DFT results

Compound & Space group & System & Method & Remark & Result \\
\hline
CrAs$_2$ & C2/m & +1.5% uniaxial strain parallel to [001] & PET-OMat-S (machine-learned potential) & - & energy difference ΔE with respect to the unstrained lattice 2.273 meV/atom; stress along the uniaxial loading direction (positive for tension) 3.084 GPa \\
InGa$_2$AlO$_6$ & R$\bar{3}$ & (0001) plane strained biaxially by +1.5% & PBEsol & - & energy difference ΔE with respect to the unstrained lattice 6.878 meV/atom; direction-averaged in-plane stress σ$_{ip}$ (positive for tension) 6.818 GPa \\
Al$_3$B$_3$As$_4$Sb$_2$ & P3m1 & (0001) plane strained biaxially by +0.75% & AM05 & doubtful: the k-mesh, or the interpolation on it, may be too coarse & energy difference ΔE with respect to the unstrained lattice 0.567 meV/atom; direction-averaged in-plane stress σ$_{ip}$ (positive for tension) 0.759 GPa \\
ordered InSe$_{0.75}$S$_{0.25}$ & R3m & +1% uniaxial strain parallel to [11$\bar{2}$0] & r2SCAN+D3(BJ)-ATM & - & energy difference ΔE with respect to the unstrained lattice 0.545 meV/atom; stress along the uniaxial loading direction (positive for tension) 0.598 GPa \\